Computed values

Q: What does HSE06 on r²SCAN geometries give for a hydroxyl's H at interstitial H (charge +1) in amorphous InGaZnO4 (remark: such values missed their lab check, which had only other elements; a learned potential made the glass; some sites aren't minima in HSE06; some sites include a lasting rearrangement of the glass)?
A: The site-averaged ²H NMR quadrupolar coupling magnitude C_Q (61 sites) is 0.240 MHz, the smallest absolute ²H quadrupole coupling constant C_Q among 61 sites is 0.116 MHz, the max abs(C_Q) for ²H over 61 sites is 0.313 MHz, the ²H C_Q magnitude std. dev. (1σ, 61 sites) is 0.040 MHz, the site-averaged ²H NMR quadrupolar coupling magnitude C_Q (4 sites whose oxygen is bonded to 1 gallium and 1 zinc neighbours) is 0.252 MHz and the site-averaged ²H NMR quadrupolar coupling magnitude C_Q (7 sites whose oxygen is bonded to 1 gallium and 2 zinc neighbours) is 0.243 MHz.

Task: estimate the LAK on r²SCAN geometries result for an H on metal at an O vacancy holding two H (charge 0) in amorphous In-Ga-Zn oxide (In:Ga:Zn = 2:1:1) (remark: such values missed their lab check, which had only other elements; a learned potential made the glass; some sites include a lasting rearrangement of the glass).
Answer: site-averaged ²H NMR quadrupolar coupling magnitude C_Q (12 sites) 0.061 MHz, smallest absolute ²H quadrupole coupling constant C_Q among 12 sites 0.027 MHz, max abs(C_Q) for ²H over 12 sites 0.092 MHz and ²H C_Q magnitude std. dev. (1σ, 12 sites) 0.023 MHz